DFT results

## gaseous Mo(PH3), name: (phosphine)molybdenum
ωB97M-V//ωB97X-D3(BJ) results
remark: a species has a lower, rearranged form
energy of the optimised anion (weakly bound fragments) relative to the anion at the neutral geometry: -0.20 eV